DFT results

Ba3AlSnF5 [P63mc], element: F, temperature: 800, vacancies: 0 by PET-MAD, by classical dynamics -> activation energy of F's diffusion in the perfect crystal, in dynamics under a universal potential 0.74 eV